Calculated properties

r2SCAN meta-GGA predicts that NiAl (nickel monoaluminide) [Pm-3m] ([100] tensile deformation with full transverse and shear relaxation) has a bond length d of the most stretched Ni–Ni pair at a tensile strain of 27.5% of 3.647 Å, a bond length d of the most stretched Ni–Ni pair at a tensile strain of 30% of 3.719 Å, a bond length d of the most stretched Ni–Ni pair at a tensile strain of 32.5% of 3.790 Å, a bond length d of the most stretched Ni–Ni pair at a tensile strain of 35% of 3.862 Å and a bond length d of the most stretched Ni–Ni pair at a tensile strain of 37.5% of 3.933 Å. r²SCAN+rVV10 gives the reaction Hf(NMe2)4 → Hf(NMe2)3* + NMe2* (Hf(NMe2)4 = tetrakis(dimethylamido)hafnium) at a full inhibitor layer of diethyl sulfide (bound by Et2S → C2H5S* + C2H5*; 2.5 per nm²), less one molecule per cell, on clean Ru(0001) surface (slab cell with a surface area of 1.57 nm²) (remark: the inhibitors move aside, over an unknown barrier) a Bader net atomic charge of the reacting Hf at the saddle point of 2.24 e and a Bader net atomic charge of the reacting N at the saddle point of -1.08 e. HSE06 on r²SCAN geometries predicts that ZnO (P63mc) with Al on 2.78% of the Zn sites (1.2×10²¹ cm⁻³) (periodic array of neutral dopants, at the undoped r2SCAN lattice, no spin-orbit coupling) (remark: this method missed its lab check) has a band-filling shift of the absorption edge for as many electrons in the rigid bands of the dopant-free host of 1.320 eV, an optical mass m_opt of the unperturbed host bands filled to the same electron concentration of 0.447 m_e and a ħω_p (unscreened, undoped host in the RBA, equal electron density) of 1.90 eV. r2SCAN meta-GGA gives polar orthorhombic Hf0.5Zr0.5O2 (space group 29) with cation-site Mg at 3.12% and compensating O vacancies on 1.56% of the O sublattice ((111) film, +3% biaxial strain, Zr16Hf15MgO63 SQS cell, single domain, axis 1 = long axis, axis 3 ∥ P (fluorite reference)) (remark: not checked against measurements) a clamped-film piezoelectric coefficient d33,f along the film normal of 2.18 pm/V. r2SCAN meta-GGA gives wurtzite AlN carrying Zn on the cation sublattice at 2.08% site occupancy and O on the anion sublattice at 2.08% site occupancy (zero stress, single Al47ZnN47O SQS, homogeneous polarization switching via the nonpolar h-BN-like phase) (remark: the same calculation in r2SCAN+rVV10 missed its lab check; real films switch at far lower fields) a theoretical intrinsic coercivity from the steepest slope of the polarization-reversal path, forward of 32.3 MV/cm and an intrinsic coercive field for backward switching, from the steepest slope of the energy path of 32.6 MV/cm. r²SCAN+rVV10 gives a neutral Be atom on Al's site in clean AlN (10-10) facet (lateral cell area of 1.23 nm²) (remark: a carrier lies partly on the slab's underside) a ⟨d(Be–host)⟩ for the bonds of Be in the top atomic layer of 1.67 Å, an average bond length between Be in the third atomic layer and its host neighbors of 1.84 Å and a mean distance from beryllium in the sixth atomic layer to its bonded host neighbours of 1.83 Å. LAK with a full core hole on r²SCAN geometries gives an O atom (neighbours In at 2.06 Å (which has 5 O), In at 2.10 Å (5 O), In at 2.13 Å (5 O); 2.61 Å from the defect) at an O vacancy (charge 0; the missing O was bonded to 2 In and 2 Ga; nearest metals Ga at 1.5 Å, Ga at 1.7 Å, In at 2.3 Å, In at 2.4 Å and Ga at 3.4 Å) in amorphous In-Ga-Zn-O (In:Ga:Zn = 4:1:1) (spectrum broadened by 1 eV, photon energies calibrated using the experimental ZnO peak) (remark: not checked against measurements; a learned potential made the glass; the structure isn't a minimum in HSE06) a X-ray absorption cross-section σ at O K-edge peak 1 of 3 of 0.89 Mb, a peak absorption cross section at the oxygen K edge (2nd peak out of 3) of 0.66 Mb and an O K-edge NEXAFS cross section at the 3rd of 3 maxima of 0.53 Mb. r2SCAN meta-GGA gives a Ga atom (bonded to 5 O; 3.98 Å from the defect) at an O vacancy holding two H (charge +2; as one H on metal and a hydroxyl; the missing O was bonded to 3 Zn; nearest metals Zn at 1.8 Å, Zn at 2.2 Å, Zn at 2.5 Å, Zn at 3.2 Å and In at 3.7 Å) in melt-quenched amorphous InGaZnO4 (quench rate 270 K/ps) (remark: not checked against measurements; a learned potential made the glass; without the cell's charged background, about 0.2 eV higher per unit of positive charge; with the core hole its sign may differ) an initial-state gallium 1s core-electron binding energy minus its mean value in the film without defects of -0.44 eV and an initial-state Ga 1s core-level shift (CLS) from the same atom's binding energy in the pristine structure of -0.03 eV. LAK + Boltzmann transport with a constant mean free path predicts that BiReO4 [Cmcm] (r2SCAN structure, axes a < c < b) (remark: the same calculation in r2SCAN missed its lab check; the mean Hall coefficient's sign depends on the scattering that is assumed; so anisotropic that a polycrystal's value can lie far from the mean; numerically unsure, as it hardly conducts in one direction) has a weak-field ordinary Hall coefficient at 295 K with the magnetic field along the a axis of -0.650 ×10⁻¹⁰ m³/C, a weak-field ordinary Hall coefficient at 295 K with the magnetic field along the b axis of -0.005 ×10⁻¹⁰ m³/C, a 295 K low-field ordinary Hall coefficient (B along c, electrons negative, holes positive) of -1.02 ×10⁻¹⁰ m³/C and a directional mean of the ordinary Hall coefficient for ωcτ ≪ 1 at 295 K (RH < 0 for electrons) of -0.559 ×10⁻¹⁰ m³/C. HISS predicts that an O vacancy near the interface of HfO2/SiO2 on Si0.75Ge0.25(001) strained to Si (0.3 Å into the Si0.75Ge0.25 from interface 1, the upper (001) face of Si0.75Ge0.25 against SiO2, total charge 0, reaction: Si-Si + H2O → Si-OH + H-Si) (remark: one path at one site in one model; not checked against measurements) has an activation energy of the forward reaction of 3.52 eV, a backward barrier of 1.91 eV and an energy change of the reaction (products minus reactants) of 1.61 eV. B3LYP-D4/C-PCM with no outer waters predicts that aqueous [Al(C6H5O7)(OH)(H2O)2]⁻ (octahedral, singlet, ligand bound by 1 alcohol OH and 2 carboxyl O, protonated at coordinated alcohol O; ligand, in any protonation state: citrate) has a max. harmonic vib. freq. of 3850 cm-1. rev-vdW-DF2 gives Al(CH3)F2* on Al/Co-terminated CoAl(110) (remark: this method missed its lab check on binding energies; some starts fell apart, so it may be short-lived) a harmonic Gibbs free energy of adsorption at 10 Pa and 200 °C of -0.33 eV, a harmonic Gibbs free energy of adsorption at 10 Pa and 300 °C of -0.06 eV and a harmonic Gibbs free energy of adsorption at 10 Pa and 400 °C of 0.20 eV. ωB97X-D3(BJ) gives gaseous NbO2Cl⁺ (doublet, cation of: chlorodioxoniobium) a length of the shortest bond between central Nb and ligand O of 1.657 Å, a longest Nb(center)–O(ligand) distance of 1.838 Å, a Nb–Cl distance of 2.219 Å, a Cl-Nb-O bond angle (min.) of 109 deg, a max. bond angle Cl-Nb-O of 110 deg and a ∠O–Nb–O of 99 deg. scalar-relativistic r²SCAN gives the calcium–selenium neutral-atom pair in isolation (lowest-lying state found, classical elastic scattering, repulsive part of the interaction, Se initially at rest, vs. Ca lab kinetic energy) (remark: not checked against measurements) an elastic stopping cross section at 151 eV of 271 eV Å², an elastic stopping cross section at 452 eV of 480 eV Å², an elastic stopping cross section at 1508 eV of 777 eV Å² and an elastic stopping cross section at 4523 eV of 1150 eV Å². RPBE//r²SCAN+rVV10 predicts that the etch step *MoF3 + *F → MoF4(g) (the Mo is an adatom, and takes F from the terrace) on (110) surface of molybdenum carrying 0.9 F per nm² on the terrace (A = 1.12 nm² per surface cell) (remark: not checked against measurements; the open-shell product is less sure; the path was followed in a higher electronic state) has an overall barrier height with desorption, max(Ej − Ei) for state j after state i of 2.45 eV. r²SCAN with semicore states gives a Ga atom (bonded to 4 O at 1.80 to 1.91 Å) in Ga-Zn-O in the amorphous phase (Ga:Zn at. ratio 1:1) (pristine, quenched model 2) (remark: such values missed their lab check; a learned potential made the glass) a ⁷¹Ga quadrupole coupling C_Q (eQV_zz/h) of -23.5 MHz. rev-vdW-DF2 predicts that CH3NCH adsorbed on Si/Ti-terminated Ti5Si3(0001) (remark: the program warned about an electronic state) has a nearest-neighbour C_ads–Si_surf distance of 1.94 Å, a nearest-neighbour C_ads–Ti_surf distance of 2.23 Å, a nearest-neighbour N_ads–Ti_surf distance of 2.11 Å, a maximum C-H bond length within the adsorbate of 1.12 Å and a maximum C-N bond length within the adsorbate of 1.48 Å. HISS gives interstitial H near the Si(001)/Si4O5N2 interface (1.3 Å into the Si from interface 1, bonded to 1 Si at charge +1, bonded to 1 Si at charge -1, Fermi level at the VBM of Si, against H2 molecules) (remark: one site in one model; includes a wider rearrangement of the stack; not converged with the cell's size; its depth differs with its charge; not checked against measurements) a formation energy for a defect charge of -1 of 1.04 eV. B3LYP-D4/C-PCM with 12 explicit outer waters gives [Ag(C3H4N2)(H2O)2]+ in water (T-shaped, singlet, ligand bound by 1 ring N, protonated at ring N; ligand, in any protonation state: imidazole) a mean coordination bond length ⟨Ag–N(ring)⟩ of 2.120 Å, a ⟨r(Ag–OH2)⟩ of 2.474 Å, a hydrogen-bond number NHB (donor: solute, acceptor: outer waters) of 4 and a number of H-bonds accepted by the solute from the outer waters of 1. harmonic transition-state theory on optB88-vdW//rev-vdW-DF2 gives the reaction Ti(N(CH3)2)3(Cp)* + H* → Ti(N(CH3)2)3* + CpH* on Al-terminated Al3Ti(110) (remark: the same calculation in rev-vdW-DF2 missed its lab check on barriers; only an estimate, as no saddle converged) a log10 k_fwd (s⁻¹ per site, unit coverages) at 200 °C of -5.9, a log10 k_fwd (s⁻¹ per site, unit coverages) at 300 °C of -2.6, a log10 k_fwd (s⁻¹ per site, unit coverages) at 400 °C of -0.4 and a log₁₀(k_−1/s⁻¹), reverse step, per site with θ = 1 for each reacting adsorbate, T = 300 °C of -8.2. HSE06 ΔSCF on r²SCAN geometries gives Hf(Ti) in rutile (titanium dioxide) (charge 0, atom: Ti with 6 O at 1.92 to 2.01 Å, 3.0 Å from the defect) (remark: such values missed their lab check, which had only other elements) an EB(Ti 2p) − EB(Ti 2p, perfect crystal) of -0.07 eV. ωB97X-D3(BJ) gives gaseous WF6(PMe3) (name: hexafluoro(trimethylphosphine)tungsten) a net atomic charge of tungsten in the Hirshfeld scheme of 0.82 e, a minimum Hirshfeld charge on a single F atom of -0.21 e, a most positive Hirshfeld charge on a single F atom of -0.20 e and a Hirshfeld charge on the trimethylphosphine ligand of 0.41 e. RPBE gives a single Mo adatom on bare CoSi2(111), ending in a Si-Co-Si trilayer (non-reacted adsorption configuration) (remark: the same calculation in r2SCAN+rVV10 missed its lab check) a binding energy relative to the free atom (positive = bound) of 5.49 eV. r2SCAN meta-GGA gives intermetallic ScAu4 [I4/m] (relaxed using the r2SCAN functional) a ρ₀λ product along a (constant mean free path approximation) of 16.6 ×10⁻¹⁶ Ω m², a c-axis ρ₀λ figure of merit in the constant-mean-free-path approximation of 16.8 ×10⁻¹⁶ Ω m² and a ρλ product (constant mean free path, from the direction-averaged conductivity) of 16.7 ×10⁻¹⁶ Ω m².